[B3LYP-D4/C-PCM] first transition state in the aqueous cleavage of the Si-O bond of Si(OH)2-O in the ring Si(OH)2O(SiH2O)4 (a cluster model of SiO2) by water, 3 further explicit waters, in pure water, associative path; at this point: Si-O forms: silicon–oxygen separation along the bond to the leaving group = 1.694 angstrom, magnitude of the imaginary wavenumber = 91 cm-1, silicon–oxygen separation along the forming bond = 2.196 angstrom, angle between the forming bond and the leaving-group bond = 177 degrees
[HSE06 hybrid DFT] intact Hf–O bond near the amorphous HfO2/amorphous SiO2 interface, 2.1 Å into the amorphous HfO2 from interface 1, total charge 0, reaction: Hf-O + HF → Hf-F + H-O (remark: one path at one site in one model; the end is hardly a minimum; not checked against measurements): final-state energy relative to the isolated neutral site and gas-phase HF = 1.30 eV
[HSE06 ΔSCF on r²SCAN+rVV10 geometries] H-terminated Si0.5Ge0.5(100)-(2×1) (one H per dimer atom), Cl atom (bonded to Ge of the surface) of reacted SOCl2 (split into ClOS (on Si) and Cl (on Ge)), surface coverage 0.82 nm⁻² (remark: its lab check passed, but had no case like this; one random arrangement of the alloy; other products may be lower): Cl 2p3/2 BE (vs. E_vac of the adsorbate-free surface, one-point calibration to experiment) = 203.31 eV
[rev-vdW-DF2] the reaction Ru(acac)3(g) + 6 Al(CH3CH(CH2)CH3)3(g) → RuAl6(s) + Hacac(g) + 2 CH3CHCHC(CH3)O(g) + 18 CH3C(CH2)CH3(g) + 11/2 H2(g) + 2 H2O(g), Hacac: acetylacetone (enol), acac: acetylacetonate (remark: this method missed its lab check, putting depositions too far uphill): electronic energy change of the reaction, ΔE = 9.27 eV, reaction free energy ΔG(T = 200 °C, pi = 1 bar for each gas) = -8.68 eV, reaction free energy ΔG(T = 300 °C, pi = 1 bar for each gas) = -11.97 eV, reaction free energy ΔG(T = 400 °C, pi = 1 bar for each gas) = -15.26 eV
[r²SCAN+rVV10//rev-vdW-DF2] Rh(CH2CHCH2)3(a) → Rh(CH2CHCH2)2(CH2CHCH)(a) + H(a) on the Rh(211) facet (remark: the same calculation in rev-vdW-DF2 missed its lab check; it probably has a faster way to split; the slab's lower magnetic state isn't used): activation barrier relative to the adsorbed reactant = 0.53 eV, apparent activation energy relative to the gas-phase reactant = -4.45 eV
[r²SCAN+rVV10] bare Ru(0001), N atom (bonded to 3 F, and to Ru of the surface) of intact adsorbed NF3, coverage 0.99 per nm² (remark: at best metastable, as a reacted form is lower): N–F bond length = 1.41 angstrom, length of the N-Ru bond to the substrate = 2.04 angstrom, vertical distance above the highest heavy atom of the adsorbate-free surface = 2.2 angstrom
[r²SCAN+rVV10] single Zn atom on Se-deficient freestanding monolayer 1H-WSe2, one Se atom removed from the top surface, transition state for permeation through the layer: out-of-plane position relative to the sheet center plane = -0.52 angstrom, Zn Bader charge = 0.33 e, Hirshfeld spin moment of Zn = 0.07 Bohr magnetons, net spin moment = 0 Bohr magnetons, distance of closest approach between Zn and Se atoms = 2.29 angstrom, distance of closest approach between Zn and W atoms = 2.45 angstrom
[r2SCAN meta-GGA] H2O/2OH defect from one additional water molecule in amorphous In-Ga-Zn-O (cation composition 2:1:2), at a site beside a void where it rests at charge 0 as a whole molecule, with O bonded to Zn at 2.07 Å (remark: a learned potential made the glass; not checked against measurements, and a related check on crystals missed; one site in one model): energy of two hydroxyls relative to the intact molecule = 0.03 eV
[r²SCAN on HSE06 geometries] wurtzite gallium nitride (P63mc), interstitial Ti atom, charge +3, spin 1/2, about Cs symmetry, nucleus: Ti with 6 N at 1.83 to 2.68 Å and 5 Ga at 2.46 to 2.58 Å, part of the defect and with the most spin (remark: transition-metal guests' couplings missed their lab check; much of the isotropic part may be the PAW potential's error; the orbital term is left out, and may be large; in a test radical the isotropic part was over 25% off the all-electron value): A_iso(⁴⁷Ti) = 24.8 MHz
[ωB97X-D3(BJ)] gaseous WH2Cl3, name: trichlorodihydridotungsten (remark: a structure keeps a stray imaginary mode): min. Hirshfeld spin on one Cl atom = 0.04, maximum Hirshfeld spin population on a single Cl atom = 0.10
[rev-vdW-DF2] SiBr3Cl adsorbed on the Si-terminated Mo3Si(110) surface (remark: this method missed its lab check): surface binding energy of the adsorbate, Eb (negative if bound) = -0.63 eV, reaction energy of formation from gaseous HCl, SiH4, HBr and H2 = -3.66 eV
[transition-state theory on PBE0-D3(BJ) on r²SCAN+rVV10 geometries] low-density amorphous SiO2, one CH4 molecule (remark: not checked against measurements; the glass is a bond-switching model; uncertain by an order of magnitude or more; a real film may be far more permeable): 5-cell median of log₁₀ permeability at 25 °C in the dilute limit, with permeability in mol·m/(m²·s·Pa) = -17.1, 5-cell median of log₁₀ permeability at 200 °C in the dilute limit, with permeability in mol·m/(m²·s·Pa) = -16.0, 5-cell median of log₁₀ permeability at 400 °C in the dilute limit, with permeability in mol·m/(m²·s·Pa) = -15.4, 5-cell median of log₁₀ permeability at 900 °C in the dilute limit, with permeability in mol·m/(m²·s·Pa) = -14.6
[LAK ΔSCF on r²SCAN geometries] InGaZnO4 in a low-density amorphous state at 4.75 g/cm³, O atom (of a hydroxyl; neighbours In at 2.13 Å (which has 5 O), In at 2.14 Å (6 O); H at 0.965 Å; 0.96 Å from the defect) at interstitial H (charge +1; as a hydroxyl; nearest metals In at 2.6 Å, In at 2.7 Å, Zn at 3.0 Å, Zn at 3.6 Å and Zn at 3.8 Å) (remark: a learned potential made the glass; without the cell's charged background, about 0.2 eV higher per unit of positive charge): core-electron binding energy shift ΔCEBE of O 1s from the O mean in the defect-free film = 2.11 eV
[ωB97M-V//ωB97X-D3(BJ)] the gas-phase dissociative electron attachment e⁻ + AuMe(NH3) → Au(NH3)⁻ (as loosely held pieces) + CH3 (remark: not checked against measurements): thermodynamic energy threshold E_thr at 0 K = 1.61 eV
[RPBE] Th at the coincidence interface of Ir(111) with N-terminated WC-type TaN(0001), one solute atom per 1.02 nm², matched at 16:13 surface cells, rotated by 13.9°, TaN strained by 2.7% and 2.7% (remark: not checked against measurements; an idealized interface, with no sites tried inside the TaN): E_seg at the most favorable segregation site, relative to a substitutional site in bulk Ir (negative if bound) = -4.61 eV
[r²SCAN-D4//PBE0-D3(BJ)] gas-phase reaction Sc(OSiMe3)3 → Sc(OSiMe3)2 + OSiMe3 (remark: not checked against measurements): bond strength as the dissociation enthalpy at T = 298 K = 530.4 kJ/mol
[r²SCAN-D4//ωB97X-D3(BJ)] Cu(NH3)⁺ + Cl + 2e⁻ channel in electron ionization of gaseous CuCl(NH3) (remark: not checked against measurements): thermodynamic energy threshold E_thr at 0 K = 11.09 eV
[RPBE//rev-vdW-DF2] CHOH* → CH* + OH* on Co(0001): activation barrier relative to the adsorbed reactant = 0.65 eV
[scalar-relativistic LDA] an isolated pair of neutral Y and Rh atoms, lowest electronic state found, classical scattering by the repulsive part of the potential, by centre-of-mass energy (remark: not checked against measurements): σm at 100 eV = 4.39 Å², σm at 300 eV = 2.97 Å², σm at 1000 eV = 1.73 Å², σm at 3000 eV = 0.912 Å²
[PBEsol on r²SCAN+rVV10 geometries] t-ZrO2 (100) slab in vacuum (P42/nmc, 8 cation layers), 3 O removed from each face of the 37 Å² slab cell with 2 F added for each one, indexed using cell edges of 3.6, 3.6 and 5.2 Å (remark: not checked against measurements; it may have no barrier to the lower form; rough, as the bare film leaves this phase; only metastable): surface reaction energy for HF on the bare film, per O swapped for 2 F with H2O eliminated (negative if downhill) = -1.516 eV
[harmonic transition-state theory on rev-vdW-DF2] formation of adsorbed 1,3-cyclohexadiene and H* from cyclo[CH2CH2CH2CHCHCH]* on Ir(111), chd: 1,3-cyclohexadiene (remark: this method missed its lab check on barriers): log10 of the forward rate coefficient in s⁻¹ at 200 °C = 7.5, log10 of the forward rate coefficient in s⁻¹ at 300 °C = 8.5, log10 of the forward rate coefficient in s⁻¹ at 400 °C = 9.1, log10 of the reverse rate constant in s⁻¹ at 300 °C, per site at unit coverages = 5.7
[PBEsol ΔSCF on r²SCAN+rVV10 geometries] bare (110) face of RuAl, N atom (bonded to H and 2 C, and to Al of the surface) of intact adsorbed pyrrole, surface coverage 1.00 nm⁻² (remark: its lab check passed, but had no case like this): N 1s core-level binding energy relative to EF (calibrated against one experimental peak) = 399.72 eV
[DD-RSH-CAM] α-TeO2 (P41212), Zr on Te's site (remark: this charge state isn't settled): nearest-neighbour Zr–O distance, charge state +4 = 2.05 angstrom, off-center distance of the Zr dopant, charge state +4 = 0.94 angstrom, nearest-neighbour Zr–O distance, charge state +3 = 2.05 angstrom, off-center distance of the Zr dopant, charge state +3 = 0.94 angstrom, nearest-neighbour Zr–O distance, charge state 0 = 1.91 angstrom, off-center distance of the Zr dopant, charge state 0 = 0.00 angstrom
[r²SCAN molecular dynamics] bare Pt(111), one impact of a neutral 6.8 eV Xe atom, incident at 30° from the normal, on a line that passes 1.53 Å from Pt at the top and 1.72 Å from Pt at the top, slab at 0 K, at the moment of the greatest force on the projectile (remark: one trajectory, not a mean): force on the bombarding species = 10.4 eV/Å, distance r from the incident particle to the nearest Pt atom = 2.20 angstrom, projectile depth below the topmost host atom (negative if above) = -1.87 angstrom, projectile kinetic energy = 3.42 eV